DFT results

Task: estimate the r²SCAN result for NaPd<sub>2</sub>Tl in P6<sub>3</sub>/mmc, hexagonal.
Answer: heat of formation -0.21 eV atom⁻¹

Q: What does HSE06 give for RbY<sub>2</sub>F<sub>7</sub> in Cmmm, orthorhombic?
A: The heat of formation is -4.07 eV atom⁻¹.

Q: What does r²SCAN+rVV10 give for CsLiWO<sub>4</sub> in I-4, tetragonal?
A: The heat of formation is -2.43 eV atom⁻¹.

Task: estimate the r²SCAN+rVV10 result for AgTeO<sub>3</sub> in P2<sub>1</sub>/m, monoclinic.
Answer: heat of formation -0.85 eV atom⁻¹

Q: What does PBE give for Pd<sub>2</sub>Al in Pnma, orthorhombic?
A: The heat of formation is -0.82 eV atom⁻¹.

Q: What does r²SCAN give for MnCoSi in P4/nmm, tetragonal?
A: The heat of formation is -0.38 eV atom⁻¹.

Q: What does r²SCAN+U give for Ga<sub>2</sub>AlCrO<sub>6</sub> in Cmc2<sub>1</sub>, orthorhombic?
A: The heat of formation is -2.48 eV atom⁻¹.

Q: What does r²SCAN+rVV10 give for CsEuI<sub>3</sub> in Pnma, orthorhombic?
A: The heat of formation is -1.84 eV atom⁻¹.